First-principles data

When a neutral Hf-site vacancy (V<sub>Hf</sub>) (3-fold site) in Hf<sub>3</sub>C<sub>2</sub>Sb (P6<sub>3</sub>/mmc) (48-site supercell, all Δμ = 0 relative to the elemental phases) is calculated with r2SCAN, the E<sub>f</sub> is 3.85 eV.

When the (11-20) surface of ZnGa4As4S (R3m) (4.0 Å film) is calculated with MACE-MPA-0 (machine-learned potential), the surface energy γ is 0.48 J/m2.

When a P-for-O substitution (P<sub>O</sub>) (5-fold site) in Sr<sub>2</sub>ZrO<sub>4</sub> (Pbam) (site fraction 1/16) is calculated with PBEsol, the theoretical gap between the highest occupied and lowest unoccupied levels is 0.218 eV.

We ran HSE06 on the (001) surface of Rh2MoO6 (P42/mnm) (4.5 Å film) (remark: doubtful) and found that its theoretical lowest direct band-gap energy E<sub>dir</sub> is 1.423 eV.

When InGaNb<sub>2</sub>O<sub>8</sub> (P2) is calculated with r2SCAN, the average nearest-neighbor distance around In (CN = 6) is 2.150 angstrom and the average nearest-neighbor distance around Ga (CN = 6) is 2.021 angstrom.

We ran r2SCAN on a (101)-oriented Sr<sub>4</sub>AuGa surface (P4/mmm) (thickness t = 11.1 Å) and found that its DOS within ~0.2 eV of E<sub>F</sub> is 1.010 states/eV per atom.

When a neutral platinum vacancy in tetragonal ScRhPt₂ (P4/mmm) (32-atom cell, from the pure elements) is calculated with r²SCAN+SOC, the E<sub>f</sub> is 2.51 eV.

When Cu<sub>2</sub>CrS<sub>4</sub> (I-42m) is calculated with rVV10 (remark: doubtful: the gap is so narrow that the bands may be inverted), the direction-averaged hole mass m<sub>h</sub> (harmonic mean) is 0.762 m₀.

We ran BLYP on a neutral N-site vacancy (V<sub>N</sub>) in Zr<sub>6</sub>NO (R-3) (32-site supercell, all Δμ = 0 relative to the elemental phases) (remark: doubtful: it includes the strain energy of another functional's geometry) and found that its E<sub>f</sub> is 3.90 eV.

When a (110)-oriented MgAg<sub>8</sub>Sn<sub>2</sub> surface (C2/m) (thickness t = 7.9 Å) is calculated with r²SCAN+rVV10, the theoretical E<sub>g</sub> is 0.00 eV.

When Y substituting for Sc in Ca2ScOsO6 (P21/c) (1 in 4) is calculated with HSEsol (remark: not the ground state), the theoretical width of the largest electronic gap close to E<sub>F</sub> is 1.631 eV, the theoretical gap between the highest occupied and lowest unoccupied levels is 1.631 eV, the total spin moment per cell is 12 μB and the largest single-site spin moment (m<sub>max</sub>) is 1.637 μB.

We ran PBEsol on a (11-20)-oriented Nb<sub>4</sub>W<sub>2</sub>Mo<sub>3</sub> surface (P-3m1) (thickness t = 9.0 Å) and found that its DOS within ~0.2 eV of E<sub>F</sub> is 0.833 states/eV per atom.